Computed values

compound & symmetry & method & energy of formation [eV per atom] \\
\hline
Ti3Cu2 & I4/mmm & r²SCAN & -0.07 \\
MnSmSbO & P4/nmm & r²SCAN & -1.95 \\
Zr2Au & C2/m & r²SCAN & -0.45 \\
TeOF$_{2}$ & P2$_{1}$ & r2SCAN+rVV10 & -1.87 \\
Sr3Sn2O7 & Cmc21 & r2SCANh & -2.57 \\
In$_{2}$TeS$_{2}$ & Cc & r2SCAN+rVV10 & -0.59 \\
ordered AlSb$_{0.125}$P$_{0.875}$ & F$\bar{4}$3m & r²SCAN & -0.64 \\
Sc$_{2}$Ba$_{2}$O$_{5}$ & Pbam & PBE0 & -3.28 \\
In$_{5}$Mg$_{7}$ & Cmmm & r²SCAN & -0.13 \\
Nb$_{2}$TiO$_{6}$ & Pmn2$_{1}$ & HSEsol & -2.90 \\
Sc$_{5}$Se$_{4}$ & I4/m & r²SCAN & -1.51 \\
HgFe$_{2}$Sc$_{6}$ & Immm & r²SCAN & -0.14 \\
MoTa$_{12}$O$_{33}$ & C2 & HSE & -2.87 \\
V$_{3}$Si$_{2}$O$_{8}$ & Cmce & r2SCAN+U+rVV10 & -2.73 \\
ordered Zr$_{0.75}$Ti$_{0.25}$N & Cmmm & r²SCAN & -1.90 \\
SrSi$_{4}$O$_{9}$ & P321 & r²SCAN & -3.06 \\